When hexagonal HgScAu (space group P63/mmc, no. 194) is calculated with DFT (LDA), the density of states N(E) averaged over approximately EF ± 0.4 eV is 0.564 states/eV per atom.
When orthorhombic Pt2NiCu9 (space group Cmmm, no. 65) (+3% biaxial strain in the (001) plane) is calculated with DFT (r2SCAN), the density of states N(E) averaged over approximately EF ± 0.4 eV is 0.522 states/eV per atom, the E_strain is 6.814 meV per atom and the average in-plane stress (tensile positive) is 2.900 GPa.
When tetragonal Hf4CB (space group I41md, no. 109) is calculated with r2SCAN+rVV10, the density of states N(E) averaged over approximately EF ± 0.4 eV is 0.629 states/eV per atom.
When trigonal Nb3Co8Pt (space group P3m1, no. 156) (at 12 GPa) is calculated with DFT (r2SCAN), the density of states N(E) averaged over approximately EF ± 0.4 eV is 1.097 states/eV per atom, the spin polarisation near the Fermi level is -26.72 % and the largest on-site spin moment is 1.656 Bohr magnetons.
We ran DFT (PBEsol) on orthorhombic MoRh (space group Amm2, no. 38) and found that its density of states N(E) averaged over approximately EF ± 0.4 eV is 0.898 states/eV per atom.
When monoclinic AgBi2F8 (space group C2/m, no. 12) is calculated with DFT (LDA), the density of states N(E) averaged over approximately EF ± 0.4 eV is 0.376 states/eV per atom.
When triclinic C14H12N2Te4 (space group P-1, no. 2) (at 2 GPa) is calculated with DFT (LDA), the density of states N(E) averaged over approximately EF ± 0.4 eV is 0.096 states/eV per atom.
We ran DFT (PBEsol) on tetragonal MnNi2As (space group P4/mmm, no. 123) (-2.4% biaxial strain in the (001) plane, other dimensions held) and found that its density of states N(E) averaged over approximately EF ± 0.4 eV is 0.594 states/eV per atom, its largest on-site spin moment is 2.670 Bohr magnetons, its E_strain is 17.31 meV per atom and its average in-plane stress (tensile positive) is -10.52 GPa.
When HfZrNi4 (space group P-3m1) is calculated with rev-vdW-DF2, the density of states N(E) averaged over approximately EF ± 0.4 eV is 0.998 states/eV per atom.
When monoclinic Ba2AgGa2O6 (space group C2/m, no. 12) is calculated with MVS, the density of states N(E) averaged over approximately EF ± 0.4 eV is 0.190 states/eV per atom.
We ran DFT (PBEsol) on SnW3Se5Te3 (space group P3m1) (on the lattice of VW3Se5Te3) and found that its density of states N(E) averaged over approximately EF ± 0.4 eV is 0.516 states/eV per atom.
We ran DFT (LDA) on FeGa2S4 (space group P-3m1) (spins ferromagnetic) and found that its density of states N(E) averaged over approximately EF ± 0.4 eV is 0.583 states/eV per atom, its spin polarisation near the Fermi level is -57.10 % and its largest on-site spin moment is 3.083 Bohr magnetons.
We ran DFT (r2SCAN) on orthorhombic Pt3Ni2CuAl6 (space group Cmmm, no. 65) (-2.25% biaxial strain in the (001) plane) and found that its density of states N(E) averaged over approximately EF ± 0.4 eV is 0.352 states/eV per atom, its E_strain is 2.761 meV per atom and its average in-plane stress (tensile positive) is -1.609 GPa.
We ran HSE06+D3(BJ) on trigonal NbW3Se5Te3 (space group P3m1, no. 156) and found that its density of states N(E) averaged over approximately EF ± 0.4 eV is 0.198 states/eV per atom.
When orthorhombic MoNbS4 (space group Pmmn, no. 59) is calculated with r2SCAN+D3(BJ), the density of states N(E) averaged over approximately EF ± 0.4 eV is 0.482 states/eV per atom.
When trigonal ordered Ge0.25Sn0.75S1.5Te0.5 (space group P3m1, no. 156) (+3.38% shear strain between [11-20] and [1-100]) is calculated with HSE06+D3(BJ) (remark: doubtful: the average over energy may be far from the value at the Fermi level itself, and can even change the other way), the density of states N(E) averaged over approximately EF ± 0.4 eV is 0.176 states/eV per atom.
When C12H8Br2AgN4 (space group P-1) (on the lattice of C12H8Br2CuN4) is calculated with r2SCAN+D3(BJ) (remark: doubtful: a missing or small moment may come from starting with too little spin, or none), the density of states N(E) averaged over approximately EF ± 0.4 eV is 0.104 states/eV per atom.
When monoclinic ordered Hf2IrAs0.75P0.25 (space group Cm, no. 8) (on the lattice of Hf8Ni4As3P) is calculated with r2SCAN+rVV10, the density of states N(E) averaged over approximately EF ± 0.4 eV is 0.522 states/eV per atom.
We ran DFT (PBEsol) on cubic La6YSe8 (space group Fm-3m, no. 225) and found that its density of states N(E) averaged over approximately EF ± 0.4 eV is 0.505 states/eV per atom, its polycrystalline shear modulus in the Voigt-Reuss-Hill approximation is 34.66 GPa, its Hill Young's modulus EH is 88.47 GPa, its single-crystal elastic constant C11 is 163.1 GPa, its single-crystal elastic constant C12 is 17.35 GPa and its single-crystal elastic constant C44 is 19.99 GPa.
When trigonal Cr3NbHf2N6 (space group P3m1, no. 156) (at 2.5 GPa) is calculated with DFT (r2SCAN), the density of states N(E) averaged over approximately EF ± 0.4 eV is 0.237 states/eV per atom, the spin polarisation near the Fermi level is -20.05 % and the largest on-site spin moment is 2.502 Bohr magnetons.
We ran DFT (LDA) on tetragonal Ta6VCrMn8 (space group I4/mmm, no. 139) and found that its density of states N(E) averaged over approximately EF ± 0.4 eV is 0.750 states/eV per atom.
We ran r2SCAN+SOC on monoclinic Sr2YScAg4Zn4 (space group C2/m, no. 12) and found that its density of states N(E) averaged over approximately EF ± 0.4 eV is 0.711 states/eV per atom.
We ran LDA+SOC on hexagonal manganese monogermanide (MnGe) (space group P6/mmm, no. 191) (no spin) and found that its density of states N(E) averaged over approximately EF ± 0.4 eV is 1.507 states/eV per atom.
When Hf5ZrSe8 (space group P1) (-1% uniaxial strain along [001]) is calculated with DFT (PBEsol), the density of states N(E) averaged over approximately EF ± 0.4 eV is 0.470 states/eV per atom, the E_strain is 0.679 meV per atom and the σ (uniaxial, tension positive) is -1.104 GPa.
When trigonal Ge5Si10C (space group P3m1, no. 156) (+2% biaxial strain in the (0001) plane, other dimensions held) is calculated with GFN1-xTB (tight binding), the density of states N(E) averaged over approximately EF ± 0.4 eV is 0.165 states/eV per atom, the E_strain is 11.28 meV per atom and the average in-plane stress (tensile positive) is 3.931 GPa.
When Mn2Pt3Ni3 (space group P1) is calculated with DFT (r2SCAN), the density of states N(E) averaged over approximately EF ± 0.4 eV is 0.962 states/eV per atom and the largest on-site spin moment is 3.586 Bohr magnetons.
We ran rVV10 on monoclinic TaVS4 (space group C2/m, no. 12) and found that its density of states N(E) averaged over approximately EF ± 0.4 eV is 0.448 states/eV per atom, its spin polarisation near the Fermi level is -27.85 % and its largest on-site spin moment is 1.052 Bohr magnetons.
When triclinic ordered Hf0.5Ti0.5Nb0.5Ta0.5C2 (space group P-1, no. 2) is calculated with DFT (PBEsol), the density of states N(E) averaged over approximately EF ± 0.4 eV is 0.290 states/eV per atom.
We ran DFT (r2SCAN) on KHf2PbS6 (space group C2/c) and found that its density of states N(E) averaged over approximately EF ± 0.4 eV is 0.477 states/eV per atom.
When monoclinic ordered Zr0.5Ti0.5N (space group C2, no. 5) (-4.5% biaxial strain in the (010) plane, other dimensions held) is calculated with DFT (LDA), the density of states N(E) averaged over approximately EF ± 0.4 eV is 0.353 states/eV per atom.
We ran r2SCAN-L on PdNi4Cu4In3 (space group P3m1) and found that its density of states N(E) averaged over approximately EF ± 0.4 eV is 0.533 states/eV per atom.
We ran DFT (LDA) on triclinic C20H20F6O4PS12 (space group P-1, no. 2) (at 0.5 GPa) and found that its density of states N(E) averaged over approximately EF ± 0.4 eV is 0.065 states/eV per atom.